DFT results

CoGe2IrTa2 in Cmm2, orthorhombic
functional: optPBE-vdW
remark: doubtful: it includes the strain energy of another functional's geometry
energy of mixing ΔE_mix (reference states: TaCoGe and TaIrGe, both in space group P-43m): 16.04 meV/atom